Computed values

HfAg5 (#123) by r²SCAN → density of states within about 0.2 eV of the Fermi level 0.506 states/eV per atom, Drude plasma energy (mean over directions) 5.719 eV, Drude plasma energy (in the basal plane) 6.035 eV, Drude plasma energy (along c) 5.029 eV, resistivity times mean free path, ρλ (mean over directions) 10.78 10⁻¹⁶ Ω m², resistivity times mean free path, ρλ (in the basal plane) 9.352 10⁻¹⁶ Ω m²
Tl2FBr (#166), with the lattice vectors of Cs2FBr by DD-RSH-CAM → calculated smallest direct gap 4.577 eV
Cd3HgS2Te2 (#156), -1% uniaxial strain parallel to [0001] by r2SCAN+rVV10+SOC → energy relative to the unstrained cell 0.536 meV/atom, uniaxial stress, positive in tension -0.576 GPa
Li2AlBSe4 (I-4) by PBEsol → elastic Debye temperature 286.6 K